interstitial O in amorphous In-Ga-Zn-O with an In:Ga:Zn atomic ratio of 2:1:2, site hosting a peroxide anion at net defect charge 0, cation–O distances 1.95 Å (Zn) and 2.14 Å (In) for one atom, 2.17 and 2.34 Å (both In) for the other, electron chemical potential at the CBM, ½O2 reference state; HSE06 hybrid DFT (remark: a learned potential made the glass; not checked against measurements, and a related check on crystals missed; a single hole may be bound too weakly; one site in one model); E^f (q = -1) 0.66 eV
amorphous indium tin oxide (In:Sn = 1:1 in atomic ratio) with interstitial hydrogen, average over sites, Fermi energy at the conduction band bottom, with respect to ½H2; HSE06 hybrid DFT (remark: a learned potential made the glass; not checked against measurements); E^f (q = +1) -1.31 eV; ΔEf for q = -1, considering only hydridic H for q = -1 1.73 eV
Ga vacancy near the pseudomorphic Al0.5Ga0.5N/GaN(0001) interface, 4.1 Å into the Al0.5Ga0.5N from interface 1, the Ga face, (0001), of GaN against Al0.5Ga0.5N, at a site bonded to 4 N, Fermi level at the VBM of GaN, against α-Ga; HISS (remark: one site in one model; a hybrid's energy for a metal is a doubtful reference; not checked against measurements); defect formation energy E_f for q = 0 8.08 eV; defect formation energy E_f for q = -1 9.75 eV; defect formation energy E_f for q = -2 11.98 eV; defect formation energy E_f for q = -3 14.61 eV
SiH2I adsorbed on Si-terminated RhSi(011) (MnP type, axes b < a < c) carrying 8.8 preadsorbed Cl per nm², lateral cell area: 1.58 nm²; rev-vdW-DF2 (remark: this method missed its lab check on clean surfaces); reaction energy to form it from the gases SiH4, HI and H2 -2.02 eV; weakening of adsorption relative to the clean surface (positive if weaker) 0.30 eV
additional H atom adsorbed on the Si-terminated (111) surface of CoSi2 carrying 10.8 preadsorbed H per nm², lateral cell area: 1.12 nm²; r2SCAN+rVV10//rev-vdW-DF2 (remark: the same calculation in rev-vdW-DF2 missed its lab check on clean surfaces); energy of formation from H2(g) -0.33 eV; weakening of adsorption relative to the clean surface (positive if weaker) 0.17 eV
Rh(C2H4)2Cp adsorbed on Rh(211) precovered with 1.7 (Cp) per nm², 1.78 nm² cell; rev-vdW-DF2 (remark: this method missed its lab check on clean surfaces; the search may have missed a lower arrangement of the layer); formation energy (against Rh(C2H4)2Cp(g)) -2.68 eV; weakening of adsorption relative to the clean surface (positive if weaker) 0.30 eV
In interstitial near the amorphous Al2O3/amorphous InGa3Zn2O8 interface, 1.0 Å into the amorphous Al2O3 from interface 1, bonded to 4 O at charge +3, Fermi level at the VBM of amorphous InGa3Zn2O8, against tetragonal In; HISS (remark: one site in one model; includes a wider rearrangement of the stack; the defect moves or rebonds away from this site; not converged with the cell's size; an unsure charge correction; a hybrid's energy for a metal is a doubtful reference; not checked against measurements); defect formation energy E_f for q = +3 -12.20 eV
Zn interstitial near the amorphous HfO2/amorphous InGaZn4O7 interface, 0.5 Å into the amorphous HfO2 from interface 2, bonded to 5 O at charge +2, Fermi level at the VBM of amorphous InGaZn4O7, against hcp Zn; HSE06 hybrid DFT (remark: one site in one model; a hybrid's energy for a metal is a doubtful reference; not checked against measurements); defect formation energy E_f for q = +2 -5.95 eV
O interstitial near the amorphous HfO2/amorphous Al2O3 interface, 1.7 Å inward from interface 1 in amorphous Al2O3, bonded to 2 Al + 1 Hf at q = +2 and to 3 Al at q = -2, Fermi level at a-HfO2 VBM, chemical potentials from O2 molecules; HISS (remark: one site in one model; includes a wider rearrangement of the stack; its depth differs with its charge; not checked against measurements); defect formation energy E_f for q = -2 6.06 eV
H adsorbed at the Si termination of PtSi(011) (b < a < c axis convention) in the presence of 5.1 pre-adsorbed CH3 per nm², lateral cell area: 1.58 nm²; RPBE//rev-vdW-DF2 (remark: the same calculation in rev-vdW-DF2 missed its lab check on clean surfaces); energy of formation from H2(g) 0.23 eV; weakening of adsorption relative to the clean surface (positive if weaker) 0.83 eV
SiH3SiHSiH3* on Co/Si-terminated CoSi(100) precovered with 4.3 PF3/nm², lateral cell area: 1.17 nm²; RPBE//rev-vdW-DF2 (remark: the same calculation in rev-vdW-DF2 missed its lab check on clean surfaces; an adsorbate has partly split); ΔE_form (ref. SiH4(g) and H2(g)) 1.45 eV; weakening of adsorption relative to the clean surface (positive if weaker) 3.61 eV
IrOCp adsorbed on Ir(100); RPBE//rev-vdW-DF2 (remark: the same calculation in rev-vdW-DF2 missed its lab check; an adsorbate's ring lies on the surface, and has nearly left its metal; some starts fell apart, so it may be short-lived); formation energy relative to Ir(s), CH4(g), H2O(g) and H2(g) 6.44 eV
vacant O site near the interface of amorphous Al2O3 on bixbyite-phase In2O3(001), 3.1 Å into the amorphous Al2O3 from interface 2, at a site bonded to 3 Al, Fermi level at the VBM of bixbyite In2O3, against O2 molecules; HSE06 hybrid DFT (remark: one site in one model; not converged with the cell's size; a lower structure may be missing; not checked against measurements); defect formation energy E_f for q = +2 -1.88 eV
O interstitial (O_i) near the interface, m-ZrO2(001) on a-SiO2, 4.1 Å into the amorphous SiO2 from interface 1, bonded to 2 Si at charge 0, bonded to 2 Si at charge -2, Fermi level at the VBM of monoclinic ZrO2, against O2 molecules; r2SCAN meta-GGA (remark: one site in one model; includes a wider rearrangement of the stack; the defect moves or rebonds away from this site; not converged with the cell's size; its depth differs with its charge; not checked against measurements); defect formation energy E_f for q = -2 5.12 eV
Ni(CH3C(CH2)CH3) adsorbed on Al-terminated NiAl(100); optB88-vdW//rev-vdW-DF2 (remark: the same calculation in rev-vdW-DF2 missed its lab check); E_form (ref. Ni(s), CH4(g), H2(g)) 1.43 eV
N on O's site in amorphous Ga-Zn oxide (Ga:Zn = 5:1), at an O site originally bonded to Ga at 1.81 Å, Ga at 1.92 Å, Zn at 2.02 Å, Fermi level at the conduction band minimum, against ½N2 and ½O2; HISS (remark: a learned potential made the glass; not checked against measurements, and a related check on crystals missed; one site in one model); E^f (q = +1) 6.68 eV; E^f (q = -1) 2.56 eV
W on Si's site near the interface of Si4O5N2 on Si(001), 1.4 Å into the amorphous Si4O5N2 from interface 2, at a site bonded to 1 N + 3 O, Fermi level at the VBM of Si, against bcc W and Si; HSE06 hybrid DFT (remark: one site in one model; a hybrid's energy for a metal is a doubtful reference; not checked against measurements); defect formation energy E_f for q = +1 4.67 eV; defect formation energy E_f for q = 0 5.32 eV
an N vacancy near the interface of Si3N4 on Si(111), 4.5 Å into the amorphous Si3N4 from interface 1, at a site bonded to 3 Si, Fermi level at the VBM of Si, against N2 molecules; HISS (remark: one site in one model; not checked against measurements); defect formation energy E_f for q = +1 4.58 eV; defect formation energy E_f for q = 0 5.20 eV; defect formation energy E_f for q = -1 4.83 eV
Ru(CH3C(CH2)CH3)Cl(CO)3 adsorbed on the Al/Ru-terminated RuAl(110) surface; r2SCAN+rVV10//rev-vdW-DF2 (remark: the same calculation in rev-vdW-DF2 missed its lab check; a ligand is bound by another atom than usual; the slab's lower magnetic state isn't used); E_f [Ru(s)/CH4(g)/H2O(g)/HCl(g)/H2(g) references] 4.44 eV
N vacancy near the interface of Si3N4 on the polar faces of GaN, 6.0 Å into the GaN from interface 2, the N face, (000-1), of GaN against Si3N4, at a site bonded to 4 Ga, Fermi level at the VBM of GaN, against N2 molecules; HISS (remark: one site in one model; not checked against measurements); defect formation energy E_f for q = +3 -0.58 eV; defect formation energy E_f for q = +2 0.28 eV; defect formation energy E_f for q = +1 1.10 eV; defect formation energy E_f for q = 0 4.55 eV; defect formation energy E_f for q = -1 8.09 eV
Zn_Hf defect near the interface between amorphous HfO2 and the amorphous InGa3Zn2O8 beneath it, 1.0 Å into amorphous HfO2 from interface 1, site bonded to 5 O, EF at the VBM of amorphous InGa3Zn2O8, vs hcp Zn and hcp Hf; HISS (remark: one site in one model; a hybrid's energy for a metal is a doubtful reference; not checked against measurements); defect formation energy E_f for q = +1 6.80 eV; defect formation energy E_f for q = 0 8.86 eV; defect formation energy E_f for q = -1 12.08 eV
O vacancy near the interface of HfO2/SiO2 on Si(001) (model 2), 4.6 Å into the amorphous HfO2 from interface 3, the second interface of SiO2 with HfO2, at a site bonded to 3 Hf, Fermi level at the VBM of Si, against O2 molecules; HISS (remark: one site in one model; a lower structure may be missing; not checked against measurements); defect formation energy E_f for q = +2 3.89 eV
amorphous indium gallium oxide (1:1 In:Ga) with one O replaced by F, mean over sites, Fermi level at the conduction band minimum, against ½F2 and ½O2; HSE06 (relaxed in HSE06) (remark: a learned potential made the glass; not checked against measurements; some sites trap no further electrons); E^f (q = +1) -0.72 eV
Zr(C2H5)I3 adsorbed on Al-terminated D023-ZrAl3(110); r2SCAN+rVV10//rev-vdW-DF2 (remark: the same calculation in rev-vdW-DF2 missed its lab check); formation energy relative to Zr(s), CH4(g), HI(g) and H2(g) -5.43 eV